DFT results

AlB3N4 (space group P-4m2)
functional: PBEsol on HSE06 bands with spin–orbit coupling
hole mobility at 300 K (in the basal plane): 62.65 cm²/(V s)
hole mobility at 300 K (along c): 51.51 cm²/(V s)
hole mobility at 300 K (in the strained plane, on average): 62.65 cm²/(V s)
hole mobility at 300 K (normal to the strained plane): 51.51 cm²/(V s)

Cd$_2$AlNO$_2$ (space group No. 36)
functional: PBE0
theoretical band gap: 2.7 eV